The reaction Ru(EtCp)2 → C14H17Ru* + H* (by C-H scission; Ru(EtCp)2 = bis(ethylcyclopentadienyl)ruthenium) at a full inhibitor layer of (dimethylamino)trimethylsilane (bound by SiMe3(NMe2) → SiC5H14N* + ½ H2; 2.0 per nm²), less one molecule per cell, on bare W(110) (1.48 nm² cell) was studied in r2SCAN+rVV10 (remark: other bonds change too), where its reacting C-H distance at the transition state equals 1.41 angstrom, its reacting H-W distance at the transition state equals 1.82 angstrom and its reacting C-W distance at the transition state equals 2.10 angstrom.

Within r2SCAN+rVV10, the reaction Ru(EtCp)2 → C14H17Ru* + H* (by C-H scission; Ru(EtCp)2 = bis(ethylcyclopentadienyl)ruthenium) at a full inhibitor layer of butylphosphonic acid (bound by BuPO3H2 → PC4H10O3* + ½ H2; 5.7 per nm²), less one molecule per cell, on bare Ru(0001) (1.57 nm² cell) (remark: the reference layer relaxed to a lower form) is found to have a reacting C-H distance at the transition state of 1.73 angstrom, a reacting H-Ru distance at the transition state of 2.06 angstrom and a reacting C-Ru distance at the transition state of 2.37 angstrom.